Q: What does r2SCAN+rVV10 give for SiMe3Cl adsorbed on bare CoSi2(111), ending in a Si-Co-Si trilayer (coverage 0.91 per nm², intact)?
A: The net QTAIM charge of the adsorbate is -0.03 e and the Δφ upon adsorption is -0.45 eV.

Q: What does PBEsol on r2SCAN geometries give for the γ-line for a rigid shift of 1/2[11̄0] on the (111) plane of aluminum antimonide (AlSb) (space group F4̄3m) (in the shuffle set, under 2% compressive biaxial strain in the plane) (remark: not checked against measurements)?
A: The unstable stacking energy, atoms relaxed laterally as well as along the fault normal is 665 mJ/m².

Task: estimate the r2SCAN+rVV10 result for a free-standing ZrO₂ slab (parent phase: monoclinic P21/c, orientation: (110), cation layers: 8) (with 2 H2O taken up on each face per 39 Å² cell) (remark: not checked against measurements).
Answer: deviation of the cation interplanar spacing d_1,2 from its bulk value (planes indexed from the surface, averaged over the two film surfaces) -6.3 %, deviation of the cation interplanar spacing d_2,3 from its bulk value (planes indexed from the surface, averaged over the two film surfaces) 2.5 %, deviation of the cation interplanar spacing d_3,4 from its bulk value (planes indexed from the surface, averaged over the two film surfaces) -1.9 % and deviation of the cation interplanar spacing d_4,5 from its bulk value (planes indexed from the surface, averaged over the two film surfaces) 1.1 %

Q: What does r2SCAN+rVV10 give for one Kr atom in low-k organosilicate glass (SiCOH) with a 1:3 CH3:Si ratio (Si₃₀C₁₀O₅₅H₃₀ supercell) (remark: not checked against measurements; the glass is a bond-switching model)?
A: The E_sol (most stable site, vs. free gas, < 0 if bound, median of 5 cells) is -0.26 eV and the ZPE-corrected solution energy at the most stable site (relative to the free gas, negative if bound, median of 5 cells) is -0.25 eV.

Task: estimate the r2SCAN+rVV10 result for a C atom (bonded to 3 H and C; 3.8 Å above the adsorbate-free surface's top heavy atom) of intact adsorbed acetylacetone (enol) on Mo(110), with half a layer of O in threefold hollows (2×1) (coverage 0.89 per nm²) (remark: at best metastable, as a reacted form is lower).
Answer: C–H bond length 1.09 Å and C–C bond length 1.49 Å

Task: estimate the harmonic transition-state theory on RPBE//rev-vdW-DF2 result for Cl loss from adsorbed MoCl₅ to give MoCl₄* and Cl* on β-Mo₂N(001) with Mo/N termination (remark: it probably has a faster way to split).
Answer: log10(kf/s⁻¹) at 200 °C 9.1, log10(kf/s⁻¹) at 300 °C 9.8, log10(kf/s⁻¹) at 400 °C 10.2, log10 kb (s⁻¹ per site, unit coverages) at 300 °C 2.3 and reactive sticking coefficient at 300 °C (log10) 0.0

Task: estimate the ωB97M-V/SMD//B3LYP-D4 result for Si–Si bond cleavage by HF in water at the (100)-like SiH(OH)-Si edge site of the H-terminated Si10 cage cluster (3 further explicit waters, etchant at 1 mol/L, associative path) (remark: this method missed its lab check).
Answer: ΔEel(separated reactants → reactant complex) -38.0 kJ mol⁻¹, ΔEel(separated reactants → TS1, Si–F formation + 2 H transfers) -6.0 kJ mol⁻¹, electronic energy of intermediate 1 (adduct) referenced to the infinitely separated reactants -10.0 kJ mol⁻¹, electronic energy of TS2 (Si–Si bond cleavage) relative to separated reactants 8.8 kJ mol⁻¹, electronic energy of IM2 (bond cleaved, new group attached to the centre) with respect to the isolated reactants 1.8 kJ mol⁻¹ and electronic energy of TS3 (2 H transfers) relative to the separated reactants 21.2 kJ mol⁻¹

Q: What does HSE06 (partly with r2SCAN force constants) + T-matrix and Boltzmann transport give for a Ce(Al) center in wurtzite aluminum nitride (space group P6₃mc) (charge +1, no free-carrier scattering, 1e20 defects/cm³, averaged over directions) (remark: the same calculation in r2SCAN missed its lab check on dopants that give free carriers; the defect's scattering is probably a little low)?
A: The kL (T = 300 K, boundary scattering length 20 nm) is 28.1 W/(m K), the kL (T = 300 K, boundary scattering length 100 nm) is 56.1 W/(m K) and the kL (T = 300 K, boundary scattering length 1000 nm) is 80.8 W/(m K).

Q: What does r2SCAN+rVV10 give for the reaction Si-CH3 + H2O → Si-OH + CH4 of one molecule with one Si-CH3 bond in carbon-doped oxide (SiCOH) with two CH3 for every three Si (amorphous Si₂₇C₁₈O₄₅H₅₄ model) (at one 1.83 Å bond picked as typical, with the attacked Si bonded to 3 O and 1 C, and the leaving C to 3 H and 1 Si at angles of 108°, 111° and 113° to the bond) (remark: this method missed its lab check on reaction energies; the glass is a bond-switching model)?
A: The reaction free energy (25 °C, 1 bar of each gas, by-product in the gas phase) is -1.25 eV, the reaction free energy (400 °C, 1 bar of each gas, by-product in the gas phase) is -1.17 eV and the reaction free energy (900 °C, 1 bar of each gas, by-product in the gas phase) is -1.06 eV.

Task: estimate the LAK on r2SCAN geometries result for an O atom (bonded to 2 In, 1 Ga and 1 Zn at 1.88 to 2.21 Å) in amorphous InGaZnO4 of low density (5.24 g/cm³) (defect-free, quenched sample 3) (remark: such values missed their lab check; a learned potential made the glass).
Answer: C_Q(¹⁷O) 2.74 MHz

Task: estimate the r2SCAN+rVV10//rev-vdW-DF2 result for the reaction of adsorbed N₂H₄ with adsorbed F to give adsorbed NH₂NH and adsorbed HF on Ir(111) pre-covered with 7.8 F atoms per nm² (1.03 nm² cell) (remark: the same calculation in rev-vdW-DF2 missed its lab check on clean surfaces' barriers).
Answer: change in transition-state energy from the clean surface, with both energies relative to the gas -1.61 eV

Q: What does TASK on r2SCAN geometries give for boron-doped germanium (Fd-3m) with a substitutional dopant concentration of 8.1×10²⁰ cm⁻³ (1.85 at.%) (periodic array of neutral dopants, at the undoped r2SCAN lattice, no spin-orbit coupling, conduction band edge taken at L) (remark: the same calculation in HSE06 missed its lab check)?
A: The BM shift (undoped host, RBA, same hole density p) is 0.735 eV, the optical effective mass of the undoped host at the same hole concentration in the rigid-band approximation is 0.274 mₑ and the unscreened ħω_p (undoped host, rigid bands, same hole concentration) is 2.02 eV.

Q: What does transition-state theory on ωB97M-V//r2SCAN+rVV10 give for the reaction O-H* + MoCp2H2 → O-MoH2(C5H5)* + CpH (MoCp2H2 = bis(cyclopentadienyl)dihydridomolybdenum) at a full inhibitor layer of acetic acid (bound by AcOH + OH* → C2H3O2* + H2O; 5.4 per nm²), less one molecule per cell, on amorphous Al₂O₃ with 7.2×10¹⁴ OH/cm² (1.11 nm² cell, gas at 10 Pa) (remark: not checked against measurements; a higher saddle may lie on the way; an unconfirmed saddle; one patch of a glass that a learned potential made; the reference layer relaxed to a lower form; the separated products may be too high; the slab has a lower form; with estimated vibrations)?
A: The log10 of the site-normalised net rate (s⁻¹) at 150 °C, parallel reactions not considered is -39.7, the log10 of the site-normalised net rate (s⁻¹) at 250 °C, parallel reactions not considered is -32.3 and the log10 of the site-normalised net rate (s⁻¹) at 350 °C, parallel reactions not considered is -27.2.

Q: What does RPBE give for a 2-atom Pd cluster on bare TiN(100) (lowest form found, unreacted with the surface) (remark: the same calculation in r2SCAN+rVV10 missed its lab check)?
A: The Eb = [n E_adatom/slab − E_cluster/slab − (n − 1) E_slab]/n is 0.24 eV, the E_(N−1) + E1 − EN (adsorbed clusters and isolated adatom) is 0.48 eV and the cluster binding energy per atom with respect to atoms in vacuum (> 0 if bound) is 2.09 eV.

Task: estimate the RPBE//r2SCAN+rVV10 result for the reaction O-H* + SiMe3(NMe2) → O-SiMe3* + HNMe2 (first ligand exchange) on hydroxylated MgO(111) with a bridging OH surface density of 13.1 per nm² (0.91 nm² cell) (remark: not checked against measurements; other bonds change too).
Answer: energy of reaction between isolated reactants and isolated products -0.06 eV, E_rxn with the gaseous product still adsorbed, relative to the separated reactants 0.15 eV and energy of desorption of the gaseous product -0.22 eV

Q: What does r2SCAN+rVV10 give for TiCp2Cl2 adsorbed on bare Cu(111) (coverage 1.14 per nm², intact)?
A: The surface deformation energy is 0.06 eV, the energy cost of distorting the adsorbate from its free geometry to its adsorbed geometry is 0.50 eV, the ΔE_int of the deformed adsorbate and slab is -2.18 eV and the nonlocal dispersion contribution to the adsorption energy is -0.74 eV.

Task: estimate the PBEsol (partly with r2SCAN force constants) + T-matrix and Boltzmann transport result for Se on N's site in wurtzite GaN (space group P63mc) (charge +1, no free-carrier scattering, 1e20 defects/cm³) (remark: the same calculation in r2SCAN missed its lab check on dopants that give free carriers; the defect's scattering is probably a little low).
Answer: κL (⊥ c, 300 K) 115 W/(m K) and κph(300 K) along c 115 W/(m K)

Q: What does r2SCAN+rVV10 give for SiMe4 adsorbed on Si0.5Ge0.5(100)-(2×1), with one Cl on each dimer atom (coverage 0.82 per nm², intact) (remark: not checked against measurements; one random arrangement of the alloy)?
A: The ΔE_ads (negative means binding) is -0.29 eV.

Q: What does LAK on r2SCAN geometries give for an O atom (bonded to 2 Ga and 2 Zn; 3.20 Å from the defect) at an O vacancy (charge +2; the missing O was bonded to 1 In, 1 Ga and 1 Zn; nearest metals Zn at 2.4 Å, In at 2.5 Å, Ga at 2.8 Å, Zn at 3.1 Å and Zn at 3.3 Å) in non-crystalline In–Ga–Zn oxide with [In]:[Ga]:[Zn] = 1:3:2 (remark: such values missed their lab check; a learned potential made the glass)?
A: The C_Q(¹⁷O) is 1.98 MHz.

Task: estimate the rev-vdW-DF2 result for an ordered monolayer of the carboxylic acid C7H6O2 (R-COOH → RCOO* + H*, R = phenyl, H* on a surface anion) on bare anatase TiO2(101) (3.45 molecules per nm², 2 per cell).
Answer: number of adsorbate–surface bonds averaged over the molecules 1.5 per molecule and average O(molecule)–Ti(surface) bond distance 2.02 Å

Task: estimate the PBE0-D3(BJ)//ωB97X-D3(BJ) result for the gas-phase dissociative electron attachment e⁻ + SeOF2 → SeF2 + O⁻ (remark: not checked against measurements).
Answer: 0 K thermochemical threshold energy 3.10 eV

Task: estimate the TASK on r2SCAN+rVV10 geometries result for a ferroelectric Pca2_1 HfO₂(001) film sandwiched between Rh(111) electrodes under short-circuit conditions (8 cation planes thick, fcc Rh strained to fit the film, abrupt single-domain model, polarization counted from cubic fluorite) (remark: not checked against measurements; the electrode is strained by up to 5.8%).
Answer: normal component of the electric field within the film (negative if directed against the polarisation) 2.7 MV/cm

Q: What does rev-vdW-DF2 give for the SiH₃SiH₂/W(110) adsorption system (remark: an adsorbate has partly split)?
A: The minimum adsorbate–surface Si–W distance is 2.50 Å, the minimum adsorbate–surface H–W distance is 1.82 Å, the longest Si–H bond in the adsorbed species is 1.79 Å and the silicon–silicon bond length in the adsorbate is 2.87 Å.

Q: What does DFT-r2SCAN give for an O atom (bonded to 2 In and 1 Ga at 1.83 to 2.15 Å) in non-crystalline In–Ga–Zn oxide with [In]:[Ga]:[Zn] = 3:1:2 (defect-free, quenched sample 4) (remark: such values missed their lab check; a learned potential made the glass)?
A: The C_Q(¹⁷O) is 5.51 MHz and the quadrupolar asymmetry is 0.41.

Q: What does DFT-r2SCAN give for zinc blende GaN co-doped with 25% Ca and 25% Hf on the cation sites (stress-free, one quasi-random Ga24Ca12Hf12N48 cell) (remark: not checked against measurements)?
A: The total energy difference with respect to the wurtzite phase is 105.2 meV per formula unit.

Q: What does optB88-vdW//rev-vdW-DF2 give for Al(C2H5)Cp adsorbed on Al-terminated θ-CuAl2(001) (remark: the same calculation in rev-vdW-DF2 missed its lab check; a bond is so stretched that an adsorbate may be little more than its pieces)?
A: The formation energy, ΔE_form, using solid Al, CH₄ gas and H₂ gas as references is 6.05 eV.

Task: estimate the scalar-relativistic MP2 result for the isolated neutral Se–Ta diatomic system (lowest electronic state found, classical scattering by the repulsive part of the potential, by centre-of-mass energy) (remark: not checked against measurements).
Answer: MTCS at 100 eV 4.74 Å², MTCS at 300 eV 3.04 Å² and MTCS at 1000 eV 1.71 Å²

Task: estimate the rev-vdW-DF2 result for the sublimation Ga3(CH4N)3H6(s) → Ga3(CH4N)3H6(g) (CH4N has SMILES C[NH-]) (molecular crystal, space group Pna21, 4 formula units per primitive cell) (remark: this method missed its lab check on differences between like compounds; this functional's sublimation energies depend on the pseudopotentials).
Answer: electronic sublimation energy (no vibrational corrections) 99.2 kJ mol⁻¹, sublimation enthalpy at 298 K from the static energy with a −2RT correction 94.2 kJ mol⁻¹, E(unrelaxed isolated molecule) − E(crystal per molecule) 102.7 kJ mol⁻¹ and ΔE_relax (isolated molecule, crystal geometry → optimized geometry) -3.5 kJ mol⁻¹

Task: estimate the HSE06 on r2SCAN geometries result for an O atom (neighbours Ga at 1.88 Å (which has 4 O), Ga at 1.91 Å (4 O), Ga at 1.92 Å (4 O); 2.91 Å from the defect) at an O vacancy (charge +1; the missing O was bonded to 1 Ga and 2 Zn; nearest metals Ga at 1.6 Å, Zn at 1.6 Å, Zn at 2.5 Å, Ga at 3.3 Å and Ga at 3.3 Å) in amorphous Ga-Zn-O with Ga:Zn = 1:1 (remark: not checked against measurements; a learned potential made the glass; this form is never the stable one in HSE06).
Answer: A_iso(¹⁷O) -94.0 MHz, ¹⁷O HFC tensor principal value of least magnitude -81.0 MHz, oxygen-17 principal hyperfine parameter A of intermediate magnitude -81.0 MHz and largest-magnitude principal component of the oxygen-17 hyperfine interaction -119 MHz

Q: What does RPBE at r2SCAN's lattice give for C on Si's site next to O on N's site in β-Si3N4 (space group P63/m) (charge 0, Cs symmetry)?
A: The average C–N bond length over 3 bonds to the defect C is 1.455 Å and the average O–Si bond length over 2 bonds to the defect O is 1.648 Å.

Q: What does RPA give for Mo(110) under a methylated silica monolayer that faces it with 4 metal-bound oxygens per Si8O12 cell (a model of a low-k dielectric) (remark: not checked against measurements; an idealized interface; sensitive to the k-points)?
A: The energy gained as the hydroxylated monolayer bonds to the metal and releases H2 (positive if favorable) is 0.989 J/m².

Q: What does RPBE//PBE0-D3(BJ) give for the gas-phase reaction SiF2I2 → SiF2 + I2 (remark: not checked against measurements)?
A: The enthalpy of reaction at 298 K is 236.2 kJ mol⁻¹.